At the r2SCAN+rVV10 with HSE06 band edges level, F-43m ZnTe(100) on Fd-3m ZnGa2O4(100), fit 2 shows a valence band discontinuity ΔE$_v$ (positive if higher in ZnTe) of 3.42 eV and a conduction band discontinuity ΔE$_c$ (positive if higher in ZnTe) of 1.04 eV.